First-principles data

Calculations on Ba5Rh2Zn5 in C2/m with r²SCAN yield an elastic constant (C11) of 39.9 GPa, an elastic constant (C12) of 23.8 GPa, an elastic constant (C13) of 10.9 GPa, an elastic constant (C22) of 42.8 GPa, an elastic constant (C23) of 15.9 GPa and an elastic constant (C33) of 42.7 GPa.
With r²SCAN with spin–orbit coupling, we obtain for ZnCN3H6I3 in P1 a valence spin splitting of 0.00 meV, a valence spin splitting coefficient α of 0.07 eV Å, a conduction spin splitting of 10 meV and a conduction spin splitting coefficient α of 0.31 eV Å.